{"formula": "C4H4CuN4O6", "sg": "Pmna, #53", "xc": "r2SCAN+rVV10 shifted to the HSE06 gap", "refractive index along the a axis at 589 nm": 1.72, "RI at 589 nm (along b)": 1.75, "refractive index along the c axis at 589 nm": 1.83}
{"formula": "MnIn2TeO8", "sg": "Cmmm, #65", "xc": "r2SCAN+U shifted to the HSE06 gap", "refractive index along the a axis at 589 nm": 2.30, "RI at 589 nm (along b)": 2.10, "refractive index along the c axis at 589 nm": 2.42}
{"formula": "C9H6F3NOS", "sg": "P21", "xc": "r2SCAN+rVV10 shifted to the HSE06 gap", "RI at 589 nm (vibration direction 32° from a)": 1.63, "RI at 589 nm (along b)": 1.80, "589 nm refractive index for polarization 47° off the c-axis": 1.98}
{"formula": "BiGaTe", "sg": "Pm, #6", "xc": "r2SCAN+rVV10 shifted to the HSE06 gap", "refractive index along the a axis at 589 nm": 3.85, "RI at 589 nm (along b)": 4.19, "n(589 nm, E ⊥ ab)": 4.20}